First-principles data

r2SCAN gives the (1 0 2) surface plane of ZnAlON (I2_12_12_1, orthorhombic) a surface energy of 1.9 J/m^2. r2SCAN+rVV10 predicts that the (10-14) surface plane of Ba6CoIn2Ta3O18 (R-3m, rhombohedral) (spin polarization neglected) has a surface energy of 1.3 J/m^2. r2SCAN+U gives the (01-13) surface of Ni2Mn2Cr2O9 (P-3c1) a surface energy of 1.6 J/m^2. r2SCAN+rVV10 predicts that the (01-12) surface plane of Zr2Co2SnTe (R3m, rhombohedral) (spin polarization neglected) (remark: may be polar) has a surface energy of 1.9 J/m^2. r2SCAN predicts that the (0001) surface of YZrNbB6 (P6mm) has a surface energy of 2.8 J/m^2. r2SCAN predicts that the (11-20) surface of NaGeN (P63mc) has a surface energy of 0.7 J/m^2. r2SCAN gives the (1 0 1) surface plane of MnB (Cmcm, orthorhombic) a surface energy of 2.5 J/m^2. r2SCAN predicts that the (0 0 1) surface plane of Ni2CrWO8 (Amm2, orthorhombic) has a surface energy of 0.8 J/m^2.